Simulation summary

NaBa3N (P63/mmc) / r2SCAN+rVV10 / D_calc 3.49 g/cc / ΔE vs. competing phases -23 meV per atom / crystal binding energy relative to isolated atoms 2.94 eV per atom / density of states at the Fermi level 0.68 per eV per atom
cubic actinium copper antimonide Ac3Cu3Sb4 (No. 220) / r2SCAN / D_calc 8.62 g/cc / ΔE vs. competing phases 23 meV per atom / crystal binding energy relative to isolated atoms 4.15 eV per atom